DFT results

1. ZnAlPS in Pmm2, (102) surface: r2SCAN+rVV10 (remark: may be polar) E$_{surf}$ 1.1 J m⁻²
2. HfSb in P2$_1$3, No. 198: r2SCAN meta-GGA bulk elastic modulus 117 GPa
3. YNi$_2$Ga$_2$ in P4/nmm, No. 129: r2SCAN+rVV10 (remark: the magnetic order is undecided) largest local moment 0.33 Bohr magnetons, μ_0M_s 0.00 T, unsigned degree of spin polarisation at E$_F$ 0.00 %, energetic preference for ferromagnetism over the lowest-lying alternative ordering -1 meV per magnetic atom
4. Ti4BN2 in Cmcm, (001) surface: r2SCAN meta-GGA E$_{surf}$ 2.7 J m⁻²
5. Y$_3$Pd$_4$ in R-3, No. 148: r2SCAN meta-GGA electron–phonon coupling constant times mean square phonon energy 31.7 meV², logarithmic average phonon frequency ω$_{log}$ in r2SCAN 9.0 meV
6. Nb$_2$AlB$_6$ in P6/mmm, No. 191: r2SCAN+rVV10 mass per unit volume 5.70 g/cm^3, formation energy with respect to competing phases 37 meV per atom, cohesive energy per atom 6.65 eV/atom, total density of states (TDOS) at E$_F$ 0.27 per eV per atom
7. Ti$_2$NiB$_2$ in Cmmm, No. 65: r2SCAN+rVV10 mean atomic volume 10 A^3/atom
8. W$_3$B$_2$ in I4$_1$/amd, No. 141: r2SCAN meta-GGA net magnetization 0.0 μB per atom
9. YZr$_4$N$_6$ in Cmcm, No. 63: r2SCAN, from the optical spectrum conduction-electron plasma energy 2.81 eV
10. Sc$_2$BiO in P4/nmm, No. 129: GGA-PBEsol phonon-limited resistivity along the most conductive direction at 300 K, including spin-orbit coupling 31.27 μΩ-cm, anisotropy of the resistivity tensor (largest/smallest eigenvalue) with spin-orbit effects 11.58, Ziman resistivity ρ$_e$-ph at T = 77 K with spin-orbit coupling (SOC) 6.04 μΩ-cm, temperature coefficient of resistivity (TCR) due to electron-phonon scattering at 300 K, including spin-orbit interaction 0.386 % per K, τ$_{Drude}$ (300 K, SOC) 11.0 fs, plasma frequency (PBEsol+SOC) 3.15 eV
11. Cd$_4$Te$_2$SeS in I-4, No. 82: r2SCAN+rVV10 bulk elastic modulus 50 GPa
12. NdGaO3 in Pnma: r2SCANh (remark: without LO-TO splitting) highest phonon wavenumber at q = 0 (without LO–TO splitting) 712 1/cm
13. Cu$_2$CoTeO$_6$ in I2$_1$2$_1$2$_1$, No. 24: Boltzmann equation in r2SCAN+U+rVV10 proportion of κ$_{lat}$ due to intermode phonon tunnelling at 300 K (Boltzmann transport, r²SCAN+U) 35.00 %, mean phonon Γ/ω at 300 K (r2SCAN+U BTE) 4.20 %
14. Sr$_2$Ni$_{10}$H in Cmmm, No. 65: r2SCAN meta-GGA mass per unit volume 7.35 g/cm^3, formation energy with respect to competing phases 87 meV per atom, cohesive energy per atom 4.04 eV/atom, total density of states (TDOS) at E$_F$ 0.78 per eV per atom
15. Sr$_4$SiP$_4$ in P-43n, No. 218: r2SCAN+rVV10 maximum directional lattice thermal conductivity at 300 K from the Boltzmann transport equation with r2SCAN 4.19 W/m-K
16. CsAsF$_4$ (0 0 1) surface in P2$_1$, No. 4: r2SCAN meta-GGA E$_{surf}$ 0.1 J m⁻²